Computed values

## a-LaAlO3, one Ne atom
PBE0-D3(BJ) on r2SCAN+rVV10 geometries results
remark: not checked against measurements; a learned potential made the glass; in some cells the top is approximate, as no saddle converged, or a structure isn't fully relaxed, or a lower site may be missing
median migration energy E_m of 5 model cells (deepest site to the peak of the lowest-barrier path across the glass): 1.57 eV

## a-TiSi2O6, one Xe atom
PBE0-D3(BJ) on r2SCAN+rVV10 geometries results
remark: not checked against measurements; a learned potential made the glass; in some cells counted from a lower form of the glass
median migration energy E_m of 5 model cells (deepest site to the peak of the lowest-barrier path across the glass): 2.91 eV